HfZrO4 (Pc), Ta on Hf's site next to Y on Zr's site, polar orthorhombic phase, Hf and Zr in alternate (001) planes, charge -1, spin 1/2, about C1 symmetry, nucleus: Ta with 7 O at 1.95 to 2.29 Å, part of the defect and with the most spin by DFT-HSE06 (remark: transition-metal guests' couplings missed their lab check; the orbital term is left out, and may be large; the isotropic part lacks core polarization; in a test radical the isotropic part was over 25% off the all-electron value) -> A_dip(¹⁸¹Ta) (A∥ = A_iso + 2A_dip) -73.2 MHz
α-Al2O3 (R-3c), interstitial Ta, charge +2, spin 1/2, about Ci symmetry, nucleus: Ta with 6 O at 2.08 to 2.11 Å and 2 Al at 2.33 Å, part of the defect and with the most spin by DFT-HSE06 (remark: transition-metal guests' couplings missed their lab check; this charge is never the stable one; the orbital term is left out, and may be large; the isotropic part lacks core polarization; in a test radical the isotropic part was over 25% off the all-electron value) -> A_dip(¹⁸¹Ta) (A∥ = A_iso + 2A_dip) -63.0 MHz
m-HfO2, tantalum-lutetium pair (Ta_Hf–Lu_Hf), charge -1, spin 1/2, about C1 symmetry, nucleus: Ta with 7 O at 2.00 to 2.24 Å, part of the defect and with the most spin by DFT-HSE06 (remark: transition-metal guests' couplings missed their lab check; the orbital term is left out, and may be large; the isotropic part lacks core polarization; in a test radical the isotropic part was over 25% off the all-electron value) -> A_dip(¹⁸¹Ta) (A∥ = A_iso + 2A_dip) -70.4 MHz
4H-CSi (P6_3mc, #186), tantalum on the silicon site, 4H polytype, charge -1, spin 1, on the quasi-cubic site of Si, about C3v symmetry, nucleus: Ta with 5 C at 2.07 to 2.77 Å, part of the defect and with the most spin by PBEsol on HSE06 geometries (remark: transition-metal guests' couplings missed their lab check; the orbital term is left out, and may be large; the isotropic part lacks core polarization) -> A_dip(¹⁸¹Ta) (A∥ = A_iso + 2A_dip) 12.2 MHz